{"formula": "4H-SiC", "case": "fluorine-vacancy pair (F_C–Va_C), both defects at cubic (k) sites of the C sublattice, net magnetic moment 0 μB at q = +3 and 1 μB at q = +2, not the lowest-energy form but a metastable one at q = +3", "xc": "DD-r2SCAN", "remark": "from an extrapolated curve; such barriers missed their lab check, and real ones can be far lower", "classical barrier for electron capture at charge state +3 (configuration-coordinate diagram) [eV]": 1.57}